DFT results

According to r2SCAN+rVV10, FIO<sub>3</sub>Pb in No. 29 has an E<sub>f</sub> of -1.13 eV per atom.